formula; case; theory; remark; result
gas-phase reaction V(OiPr)4 → VH(OiPr)3 + Me2CO; -; transition-state theory on r2SCAN-D4//PBE0-D3(BJ); "not checked against measurements; the saddle lies below the separated products"; "log10 of the first-order rate coefficient at the high-pressure limit, in s⁻¹, at 200 °C -6.7; log10 of the first-order rate coefficient at the high-pressure limit, in s⁻¹, at 300 °C -3.1; log10 of the first-order rate coefficient at the high-pressure limit, in s⁻¹, at 400 °C -0.5"
FeB-type hafnium monosilicide; -; RPBE; not checked against measurements; "squared Drude plasma frequency (ħω_p)² along a 7.80 eV²; bb component of the squared intraband plasma frequency, (ħω_p,bb)² 8.61 eV²; (ħω_p,c)² 7.62 eV²"
gallium(III) arsenide; Se-on-As substitution, charge +1, no free-carrier scattering, 1e20 defects/cm³, 300 K, relaxation-time approximation; r2SCAN + T-matrix and Boltzmann transport; "this method missed its lab check on dopants that give free carriers; the defect's scattering is probably a little low"; "cut-off frequency below which phonon modes account for 50% of the lattice heat conduction 1.7 THz; Λph at 50% cumulative κph 190 nm"
P substituting for Ni at the coincidence interface of NiAl(110) with Ta-terminated WC-type TaN(0001); one solute atom per 1.51 nm², matched at 13:20 surface cells, rotated by 16.1°, TaN strained by 1.5% and -0.6%; r²SCAN; "not checked against measurements; an idealized interface, with no sites tried inside the TaN"; energy change on moving the solute from a substitutional site in bulk NiAl to the most stable segregation site -2.04 eV